Simulation summary

unimolecular decomposition of CrO₂(NH₂)₂(g) to CrO(NH₂)₂(g) and O(g) | CCSD(T)//ωB97X-D3(BJ) (remark: not checked against measurements; some of this molecule's thresholds have a large triples correction; a structure keeps a stray imaginary mode) | energy required to break the bond at T = 0 K: 5.24 eV
the gas-phase dissociation nacnac → CH3NC(CH3)CHC(CH3)NCH2 + H, parent molecule: the neutral radical of the N,N'-dimethyl-2,4-pentanediiminato ligand | B2GP-PLYP-D3(BJ)//ωB97X-D3(BJ) (remark: not checked against measurements; spin-contaminated) | energy required to break the bond at T = 0 K: 1.87 eV
gas-phase dissociation tBu-amd → CH3C(N)NC(CH3)3 + tBu, parent molecule: the neutral radical of the N,N'-di-tert-butylacetamidinato ligand | PBE0-D3(BJ)//ωB97X-D3(BJ) (remark: not checked against measurements) | energy required to break the bond at T = 0 K: 2.67 eV
unimolecular decomposition of CH₂FCN(g) to CHFCN(g) and H(g), parent molecule: fluoroacetonitrile | ωB97M-V//ωB97X-D3(BJ) (remark: not checked against measurements) | energy required to break the bond at T = 0 K: 3.88 eV
unimolecular decomposition of InClBr(g) to InBr(g) and Cl(g) | PBE0-D3(BJ)//ωB97X-D3(BJ) (remark: not checked against measurements) | energy required to break the bond at T = 0 K: 1.98 eV
unimolecular decomposition of SiFBr₂(g) to SiFBr(g) and Br(g) | CCSD(T)//ωB97X-D3(BJ) (remark: not checked against measurements) | energy required to break the bond at T = 0 K: 2.00 eV
Si(NH₂)₃ → Si(NH₂)₂ + NH₂ (gas phase) | CCSD(T)//ωB97X-D3(BJ) (remark: not checked against measurements) | energy required to break the bond at T = 0 K: 2.36 eV
gas-phase dissociation SiMe3(dmae) → SiMe3 + dmae, dmae: 2-dimethylaminoethoxo | B2GP-PLYP-D3(BJ)//ωB97X-D3(BJ) (remark: not checked against measurements) | energy required to break the bond at T = 0 K: 5.09 eV
the gas-phase dissociation Si(GeH3)Cl3 → SiCl3 + GeH3 | ωB97M-V//ωB97X-D3(BJ) (remark: not checked against measurements) | energy required to break the bond at T = 0 K: 3.17 eV
gas-phase dissociation AlMe2(OMe) → AlMe(OMe) + CH3 | r2SCAN-D4//ωB97X-D3(BJ) (remark: not checked against measurements) | energy required to break the bond at T = 0 K: 3.23 eV
the gas-phase dissociation HfCp(NMe2)2 → HfCp(NMe2) + NMe2 | r2SCAN-D4//ωB97X-D3(BJ) (remark: not checked against measurements) | energy required to break the bond at T = 0 K: 3.91 eV
gas-phase dissociation InH2(OEt) → InH2 + OEt | CCSD(T)//ωB97X-D3(BJ) (remark: not checked against measurements; a structure keeps a stray imaginary mode) | energy required to break the bond at T = 0 K: 3.44 eV